{"compound": "bixbyite diindium trioxide", "space_group": "Ia-3", "system": "pair made of F replacing O and an In vacancy", "method": "HSE06 hybrid DFT", "remark": "the host may rearrange around F_O–v_In(+1)", "E_b ((F_O-V_In) (q = +1) from F_O (q = +1) + V_In (q = 0), positive if bound) [eV]": 0.84}
{"compound": "Cs3Cr2Br9", "space_group": "P6_3/mmc", "system": "(10-11) face, Br-terminated, with Cs beneath", "method": "r2SCAN+U+rVV10", "perpendicular relaxation of the outermost bromine atoms away from the slab's central plane [angstrom]": -0.03}
{"compound": "GeBr2F10", "space_group": "P21/c", "system": "(010) surface, ending in F over F and Br, from the bulk band edges", "method": "HSE06 hybrid DFT", "VBM depth below vacuum [eV]": 9.43}
{"compound": "ordered BeTe0.5S0.5", "space_group": "I-42d", "system": "vanadium replacing Be", "method": "r2SCAN with HSE06 band edges", "remark": "further charges may be stable", "PL band width W(300 K) for electron capture by the +1 state [eV]": 0.31}
{"compound": "Sc2MnRh5B2", "space_group": "P4/mbm", "system": "(100) face, B-terminated, with Rh beneath", "method": "r2SCAN meta-GGA", "workfunction [eV]": 4.77}
{"compound": "beta-trisilicon tetranitride", "system": "pair made of P replacing Si and a Si vacancy", "method": "HSE06 hybrid DFT", "remark": "the host may rearrange around P_Si–v_Si(-2); P_Si–v_Si can rearrange into a lower defect", "magnetic moment (q = -2) [μB]": 1}
{"compound": "ordered HgTe0.2S0.8", "space_group": "P3m1", "system": "neutral S vacancy, Wyckoff 1b, x = 1/3, y = 2/3, z = 0.98, under sulfur-rich conditions", "method": "r2SCAN+rVV10", "energy of formation [eV]": 1.20}
{"compound": "okayamalite (Ca2SiB2O7)", "system": "P replacing Si", "method": "r2SCAN with HSE06 band edges", "ε(+1/-1) − E_v [eV]": 5.53, "E_c − ε(+1/-1) [eV]": 2.19, "ε(-1/-2) − E_v [eV]": 6.80, "E_c − ε(-1/-2) [eV]": 0.92, "ε(-2/-3) − E_v [eV]": 6.81, "E_c − ε(-2/-3) [eV]": 0.92}
{"compound": "La6IrO12", "space_group": "R-3", "system": "(0001) face, terminated by 3 O, with 3 O and 3 La beneath", "method": "r2SCAN meta-GGA", "energy of filled surface states above the top of the valence band [eV]": 0.29, "isotropic surface stress f (tensile positive) [N/m]": 1.3}
{"compound": "MgO", "space_group": "Fm-3m", "system": "Na on Mg's site next to a vacancy of O", "method": "HSE06 hybrid DFT", "E_b (Fermi level at the valence band maximum, positive if bound) [eV]": 1.02, "E_b (Fermi level in the middle of the gap, positive if bound) [eV]": 0.73, "E_b (Fermi level at the conduction band minimum, positive if bound) [eV]": 0.07, "E_b (neutral defects, positive if bound) [eV]": 4.23}
{"compound": "AgCu2SbS4", "space_group": "I-42m", "system": "Mg replacing Cu, optimal growth conditions for forming the defect", "method": "r2SCAN with HSE06 band edges", "remark": "further charges may be stable", "energy of defect formation with the Fermi level at the gap centre [eV]": 0.53}
{"compound": "R-diniobium pentoxide", "system": "Li interstitial defect", "method": "r2SCAN with HSE06 band edges", "ε(+1/0) − E_v [eV]": 3.70, "donor ionization energy (+1/0) [eV]": 0.02}
{"compound": "NbRh", "space_group": "P2/m", "system": "(100) surface, ending in half a plane of Rh over NbRh", "method": "r2SCAN meta-GGA", "isotropic surface stress f (tensile positive) [N/m]": 2.4}
{"compound": "HgP2", "space_group": "P4_32_12", "system": "As replacing P, Wyckoff site 8b, x = 0.02, y = 0.02, z = 0.63, growth conditions minimizing the defect formation energy", "method": "r2SCAN with HSE06 band edges", "energy of defect formation with the Fermi level at the gap centre [eV]": 0.16}
{"compound": "melilite-type Ba2ZnGe2OS6", "system": "(110) face, terminated by a half-occupied layer of Zn, with 2 S beneath", "method": "r2SCAN meta-GGA", "theoretical E_g,surf [eV]": 1.88}
{"compound": "ordered Hg0.25Cd0.75S", "space_group": "P-43m", "system": "S on the Hg site, optimal growth conditions for forming the defect", "method": "r2SCAN+rVV10 with HSE06 band edges", "formation energy E_f of the defect with charge +3 for a Fermi level at the top of the valence band [eV]": 1.58, "formation energy E_f of the defect with charge +2 for a Fermi level at the top of the valence band [eV]": 1.29, "formation energy E_f of the defect with charge +1 for a Fermi level at the top of the valence band [eV]": 1.44, "formation energy E_f of the defect with charge 0 for a Fermi level at the top of the valence band [eV]": 2.06, "formation energy E_f of the defect with charge -1 for a Fermi level at the top of the valence band [eV]": 3.59, "formation energy E_f of the defect with charge -2 for a Fermi level at the top of the valence band [eV]": 5.16}